DFT results

AgCu9 (Cmmm)
functional: hybrid DFT (HSE06)
average DOS within approximately ±0.2 eV of the Fermi level: 0.223 states/eV per atom

Mg1 Te1 (F-43m, cubic), Cl<sub>Te</sub> defect, 1 in 16
functional: DFT (LDA)
remark: doubtful: it includes the strain energy of another functional's geometry
substitution energy: 0.26 eV

La4 Mg3 Zn1 (P4/mmm, tetragonal), neutral V<sub>La</sub> defect (8-fold site), 32-atom cell
functional: DFT (r2SCAN)
average DOS within approximately ±0.4 eV of the Fermi level: 1.027 states/eV per atom

B1 Ga3 N2 P2 (P3m1, trigonal)
functional: DFT-PBEsol
elastic tensor component C<sub>33</sub>: 327.6 GPa
elastic tensor component C<sub>44</sub>: 59.78 GPa
ν<sub>H</sub>: 0.267
theoretical Vickers hardness (H<sub>v</sub>, empirical model): 11.30 GPa
longitudinal acoustic velocity (polycrystalline average): 7.030 km/s
polycrystalline transverse sound velocity: 3.966 km/s

Pd2 Si1 Y1 (P6<sub>3</sub>/mmc, hexagonal), (10-10) surface plane, 11.0 Å film
functional: r2SCAN+rVV10
E<sub>surf</sub>: 1.97 J m-2

PrCu2Si2 (I4/mmm), (100) surface, 4.0 Å film
functional: DFT-PBEsol
average DOS within approximately ±0.2 eV of the Fermi level: 2.036 states/eV per atom
near-E<sub>F</sub> spin polarization: 81.34 %
max. atomic spin moment m<sub>s</sub>: 2.082 μ_B

A15 Mo3Pt (Pm-3n), Co substituting for Pt, 1 in 8
functional: r2SCAN+rVV10
substitution energy: 0.82 eV

La2O3-type U<sub>2</sub>N<sub>3</sub>, (0001) surface plane, 5.7 Å film
functional: DFT-PBEsol
average DOS within approximately ±0.2 eV of the Fermi level: 1.166 states/eV per atom
near-E<sub>F</sub> spin polarization: 95.42 %
max. atomic spin moment m<sub>s</sub>: 1.134 μ_B

Cs2 Fe4 P1 Sb3 (Amm2, orthorhombic)
functional: DFT-PBEsol
E<sub>f</sub>: -0.14 eV per atom

TiNbMoCo (Imm2), (100) surface, 11.1 Å film
functional: DFT-PBEsol
average nearest-neighbor distance ⟨d<sub>NN</sub>⟩: 2.517 Å
film thickness t from the outermost nuclear positions: 9.706 Å
min. internuclear distance: 2.365 Å

S4 Sn1 Ta1 (P2<sub>1</sub>/m, monoclinic)
functional: HSE06+D3(BJ)
remark: doubtful: it includes the strain energy of another functional's geometry
E<sub>f</sub>: -0.90 eV per atom

Cu1 Ga1 Mn1 S3 (P1, triclinic), neutral Cu<sub>Ga</sub> defect, 36-atom cell
functional: SOGGA
remark: doubtful: the moment doesn't fit the electron count, so bands are partly filled on this k-mesh
net spin magnetization integrated over the cell: 1.577 μ_B
max. atomic spin moment m<sub>s</sub>: 4.005 μ_B

La3 O6 Sc1 (Amm2, orthorhombic), (010) surface plane, 14.0 Å film
functional: DFT (r2SCAN)
remark: doubtful: the cell's symmetry or starting geometry may have kept it from a lower structure
ionization potential (IP): 4.71 eV

Co2 Hf1 Si2 (I4/mmm, tetragonal), Al<sub>Si</sub> defect, 1 in 10
functional: hybrid DFT (HSE06)
substitution energy: 1.08 eV

Ba1 Cr1 S2 (P4/nmm, tetragonal)
functional: DFT (r2SCAN)
a: 4.616 Å
cell length c: 9.156 Å
crystal density: 4.315 g cm⁻³
average nearest-neighbor distance ⟨d<sub>NN</sub>⟩: 2.598 Å
min. internuclear distance: 2.425 Å

Al4 As1 In4 P7 (Pm, monoclinic)
functional: DFT-PBEsol
a: 6.971 Å
b-axis lattice constant: 4.023 Å
cell length c: 13.37 Å

Au3 Sb2 Sn2 (C2/m, monoclinic)
functional: BLYP
average DOS within approximately ±0.2 eV of the Fermi level: 0.418 states/eV per atom

Sr1 Zn2 (P6<sub>3</sub>/mmc, hexagonal), (10-10) surface plane, 10.0 Å film
functional: SOGGA
theoretical band-gap energy: 0.00 eV

Zr7Te (Fm-3m), P substituting for Te, 1 in 4
functional: DFT (r2SCAN)
substitution energy: 0.22 eV

Ce2 Ni2 Sn1 (Immm, orthorhombic), (001) surface plane, 7.7 Å film
functional: PBEsol+SOC
WF: 2.37 eV

Li1 Pd1 Sc1 Sn1 (F-43m, cubic), (110) surface plane, 4.6 Å film
functional: hybrid DFT (HSE06)
ionization potential (IP): 3.01 eV

F6 Na2 Zr1 (P-31m, trigonal), neutral Ar<sub>i</sub> defect, 27-atom cell
functional: DFT-PBEsol
largest displacement magnitude among host-lattice atoms: 1.772 Å

F6 Hg1 Tl1 (P-1, triclinic), 2D slab, 2 layers
functional: DFT (LDA)
remark: doubtful: the average over energy may be far from the value at the Fermi level itself, and can even change the other way
average DOS within approximately ±0.2 eV of the Fermi level: 0.583 states/eV per atom

Hg1 P1 Pd5 (P4/mmm, tetragonal), Au<sub>Hg</sub> defect, 1 in 4
functional: DFT (r2SCAN)
a: 3.942 Å
cell length c: 7.013 Å
mean distance between the dopant and its 12 nearest neighbours: 2.844 Å
atomic volume change ΔΩ/Ω<sub>0</sub>: -0.529 %

Ba4 O1 Rh1 (P2/m, monoclinic), neutral Rh<sub>i</sub> defect, 24-atom cell
functional: DFT-PBEsol
average DOS within approximately ±0.4 eV of the Fermi level: 0.623 states/eV per atom

Co1 In1 Ni2 Sb1 (P-6m2, hexagonal), neutral Ni<sub>Sb</sub> defect, 30-atom cell, from the pure elements
functional: AM05
remark: doubtful: it includes the strain energy of another functional's geometry
defect formation enthalpy ΔH<sub>f</sub>: 2.12 eV

Ga2 N1 Y4 (I4/mmm, tetragonal), (001) surface plane, 14.8 Å film
functional: hybrid DFT (HSE06)
theoretical band-gap energy: 0.00 eV

Sc4ZrAg3 (P4/mmm), Pt substituting for Ag (14-fold site), 1 in 12
functional: r2SCAN+SOC
average DOS within approximately ±0.4 eV of the Fermi level: 0.960 states/eV per atom

Al1 In4 Ti5 (P4/mmm, tetragonal)
functional: r2SCAN+SOC
theoretical band-gap energy: 0.00 eV

Au1 K1 Se1 (Cmcm, orthorhombic), (100) surface plane, 9.7 Å film
functional: HSE12s
theoretical direct band gap: 2.572 eV

β1-Ni<sub>3</sub>Si, Fe<sub>Si</sub> defect, 1 in 8
functional: PBEsol+DMFT
maximum PM-phase persistent d-shell moment: 2.734 μ_B
largest equal-time local magnetic moment of any d shell: 2.905 μ_B

Co1 Fe1 Pt1 (P-6m2, hexagonal)
functional: DFT-PBEsol
magnetic moment: 1.61 Bohr magnetons per atom